Calculated properties

With PET-OMAD-S (machine-learned potential), we obtain for Mo (Fm-3m) an energy relative to bcc of 438.9 meV/atom.
Calculations on Cs₂Bi₂Fe₂O₇ (P3̄m1) with PBE+U yield a formation energy from the elements of -1.72 eV per atom.
Calculations on PbSiS3 (R3c) (-2% uniaxial strain along [0001]) with PBEsol yield a theoretical band gap of 1.31 eV.
Calculations on GeSb (Fm-3m) (+3% biaxial strain in the (001) plane) with PBE yield an average volume per atom of 26.0 A^3/atom.
Calculations on PbSn₂Se₃ (P3̄m1) ([0001] axis strained uniaxially by -3%) with PBEsol (remark: without LO-TO splitting) yield a highest phonon wavenumber at q = 0 (without LO–TO splitting) of 157 1/cm.
With PBEsol, we obtain for CsYO2 (P63/mmc) (at 1.5 GPa) a ΔV/V0 of -1.639 %.
Calculations on Al4TeSeS2 (P3m1) with PBE+D3(BJ) yield a minimum optical phonon frequency ω_min at the Γ point (imaginary modes negative) of 23.69 1/cm.
Calculations on LaSi₂TaO₈ (I4̄m2) with HSE03 yield a theoretical band gap of 4.41 eV.
Calculations on LaCuOS (P4/nmm) with PBEsol (remark: without LO-TO splitting) yield a highest phonon wavenumber at q = 0 (without LO–TO splitting) of 464 1/cm.
With HSE06@PBE, we obtain for ordered Mg₀.₅Hg₀.₅Se (Pm) (+1% (001) biaxial strain) a theoretical Eg (direct) of 1.331 eV.
With GW (G0W0@PBE), we obtain for InTaO4 (Cmmm) a theoretical Eg (direct) of 3.777 eV.
With PBEsol, we obtain for Sn₂HfSiO₈ (P2) a theoretical band gap of 2.45 eV.
Calculations on TiAl (P6̄m2) (+2% (0001) biaxial strain) with PBE yield a lattice parameter a of 2.937 Å, a lattice parameter c of 4.586 Å, a mass per unit volume of 3.628 g/cc, a mean NN distance of 2.852 Å, a shortest Al–X distance (X in the first shell) of 2.852 Å and a largest Al–ligand distance in the first coordination shell of 2.937 Å. Measurements on unstrained TiAl (P4/mmm) find a density of 3.8 g/cm³.
Calculations on Ga5AlN6 (P31m) with PET-OMat-S (machine-learned potential) yield an average volume per atom of 11.6 A^3/atom.
Calculations on ordered Hf₀.₂₅Zr₀.₇₅O₂ (Amm2) (-1% (001) biaxial strain) with PBEsol (remark: doubtful) yield a directionally averaged hole effective mass (harmonic mean) of 1.201 mₑ.
Calculations on BSbO4 (I41/amd) with r2SCAN+D3(BJ) yield a static εr of 11.7.
With PBE0@PBE, we obtain for HfGe₂SiO₈ (Pm) a theoretical band gap of 4.46 eV.
Calculations on MgGeSi2P4 (I-4) with PET-OMat-S (machine-learned potential) yield an average volume per atom of 21.0 A^3/atom.
With PBEsol, we obtain for PtSn2 (I4/mmm) a DOS within ~0.2 eV of EF of 0.529 states/eV per atom and an average Fermi velocity of 8.508 10⁵ m/s.
Calculations on NaSi₅ (P4̄2₁m) with PBEsol yield an average volume per atom of 17.8 A^3/atom.
With r2SCAN, we obtain for ordered Al₀.₂₅In₀.₇₅P (P4̄3m) (remark: without LO-TO splitting) a highest phonon wavenumber at q = 0 (without LO–TO splitting) of 394 1/cm.
Calculations on cubic perovskite NiAgF3 (Pm-3m) with HSE06 (remark: doubtful) yield a theoretical band gap of 0.00 eV.
Calculations on ordered Sn₀.₅Ge₀.₂₅Si₀.₂₅ (R3m) with HSE06 yield a theoretical Eg (direct) of 0.549 eV.
Calculations on PtPdNi₂Si₄ (Pm) with r2SCAN yield a DOS within ~0.2 eV of EF of 0.269 states/eV per atom.